First-principles data

DFT (LDA) predicts that AuMg2AlTe4 (I-42m) (at 1.5 GPa) has a calculated smallest direct gap of 1.180 eV.